Simulation summary

* Ag2FeSnSe4 in Pmn21: HSE06 (remark: not the ground state) computed band gap 0.5 eV